When the (0001) facet of hexagonal-diamond Ge (13.4 Å film, hydrogen-capped) is calculated with DFT (PBE), the surface energy referenced to the bulk and molecular H2 is 0.285 J m⁻².